## OH-terminated α-cristobalite SiO2(101) bearing 4.9 single Si–OH groups per square nanometer, C atom (in C12H14O3Y; bonded to H, 2 C and Y; one of 6 alike) of the adsorbed product of the step O-Y(MeCp)2* + O3 → O-Y(MeCp)(MeCpO3)* (earlier: Y(MeCp)3 binds at O-H and loses MeCp as MeCpH), coverage = 0.61/nm2
r2SCAN ΔSCF on r2SCAN+rVV10 geometries results
remark: its lab check passed, but had no case like this; the product may have lower forms
C 1s BE (vs. E_vac of the adsorbate-free surface, one-point calibration to experiment): 289.13 eV

## bare monoclinic HfO2(-111), C atom (in C2H6N; bonded to 3 H and N; one of 2 alike) of the adsorbed product of the step Sn(NMe2)4 → Sn(NMe2)3* + NMe2*, coverage 0.76 per nm²
PBEsol ΔSCF on r2SCAN+rVV10 geometries results
remark: its lab check passed, but had no case like this; the product may have lower forms
C 1s BE (vs. E_vac of the adsorbate-free surface, one-point calibration to experiment): 289.99 eV